Computed values

We ran PET-OMat-S+D3(BJ) (machine-learned potential) on Hg5S2Se2Te in R3m, rhombohedral and found that its formation energy is -0.14 eV/atom.